Computed values

## HfPo$_4$Te (space group Cmcm)
r²SCAN+D4 results
density: 8.58 g/cm³
energy above competing phases: 49 meV/atom
states at Fermi level: 0.04 per eV per atom

## Li$_8$Ga$_2$As$_2$S$_3$ (space group P$\bar{3}$m1), neutral vacancy on the sulfur sublattice
r2SCAN results
change of the net moment by a vacancy: 0.00 μB

## Tl$_3$Y$_5$O$_{12}$ (space group R$\bar{3}$), gap: HSE06, wavelength: 589, thickness: 500
an independent-particle absorption spectrum (r²SCAN, shifted to HSE06's gap) results
calculated height of the onset of absorption above the band gap: 0.39 eV
refractive index at 589 nm: 2.14
birefringence at 589 nm: 0.032

## orthorhombic B$_8$C$_8$Nd$_7$S$_3$SeTe (space group Aea2, orthorhombic)
r²SCAN+rVV10 results
energy of formation: -0.99 eV per atom

## Al$_2$BN$_3$ (space group Cmc2$_1$)
r2SCAN results
electronic permittivity by r2SCAN: 4.41

## ZnAl$_4$P$_2$Se$_4$ (space group C222)
r2SCAN results
volume: 22.8 Å³ per atom

## (10$\bar{1}$4)-oriented CoAlO$_3$ surface (space group R$\bar{3}$), no spin
r2SCAN results
surface energy: 2.46 J/m²

## Rb$_4$Nb$_4$SbO$_6$(B$_2$O$_5$)$_3$(BO$_3$) (space group P1)
derived from HSE06, and from the study of self-trapping (r²SCAN, with the carrier's self-interaction removed) results
calculated band gap less the depth of the self-trapped hole's level: 2.03 eV

## Li$_3$Ti$_3$Ta$_5$Ir$_8$Si$_8$ (space group R3m)
an optimally tuned hybrid with spin-orbit coupling results
calculated band gap: 0.84 eV

## Ti9O2N8 (space group R-3m)
r2SCAN results
volume: 9.9 Å³ per atom

## L12 Cu$_3$Ag (space group Pm$\bar{3}$m)
r2SCAN results
energy of formation: 0.10 eV per atom

## TaNiB2 (space group I41/amd)
r2SCAN results
shear modulus: 204 GPa
Young's modulus: 502 GPa

## RbNaCaLu$_4$O$_8$ (space group P2$_1$/m)
r2SCAN results
calculated band gap: 4.20 eV

## CsCaAlTe$_3$ (space group Cmcm)
r²SCAN+rVV10 results
density: 4.32 g/cm³
energy above competing phases: 27 meV/atom
cohesive energy: 3.66 eV/atom

## Al$_2$NbN$_4$H$_2$ (space group P6$_3$/mmc)
r2SCAN results
bulk modulus: 78 GPa

## LaRu$_2$P$_2$ (space group I4/mmm)
r2SCAN results
energy of formation: -1.15 eV per atom

## Mo$_3$NiPt$_2$ (space group Pmma)
r2SCAN results
remark: the magnetic order is undecided
largest atomic moment: 0.21 μB
magnetisation: 0.03 T
lead of parallel spins over the best other order: 0.0 meV per magnetic atom

## YZn$_3$AlTi$_3$O$_{12}$ (space group R$\bar{3}$), neutral vacancy on the oxygen sublattice, O-rich
r2SCAN results
defect formation energy: 5.48 eV

## (10$\bar{2}$)-oriented Ni$_5$Pt$_3$ surface (space group P2/m)
r2SCAN results
surface energy: 2.08 J/m²

## (102)-oriented CuAl$_2$VN$_4$ surface (space group I$\bar{4}$2m)
r2SCAN results
surface energy: 2.31 J/m²

## GaGeSe$_4$ (space group I$\bar{4}$2m)
r²SCAN+rVV10 results
shear modulus: 14 GPa
Young's modulus: 35 GPa

## ordered Mg$_{0.5}$Cd$_{0.5}$BeTe$_2$ (space group I$\bar{4}$2m)
r2SCAN results
energy of formation: -0.58 eV per atom

## ordered MgTe$_{0.875}$S$_{0.125}$ (space group P$\bar{4}$3m)
r²SCAN+rVV10 results
shear modulus: 14 GPa
Young's modulus: 37 GPa

## W$_4$PoO$_{15}$ (space group P$\bar{1}$)
r²SCAN+U results
shear modulus: 63 GPa
Young's modulus: 139 GPa